Computed values

| Crystal | Symmetry | Theory | Plasma energy ħω_p [eV] | rms band velocity at the Fermi level [×10⁵ m/s] | ρ0 × λ [×10⁻¹⁶ Ω m²] | Minimum plasma frequency [eV] | ωp,max [eV] | Product of resistivity and electron mean free path along the most favourable axis [×10⁻¹⁶ Ω m²] |
|---|---|---|---|---|---|---|---|---|
| orthorhombic barium strontium tin antimonide BaSrSn2Sb | Imm2 | r2SCAN+rVV10 | 2.57 | 4.97 | 39.5 | 2.40 | 2.83 | 34.0 |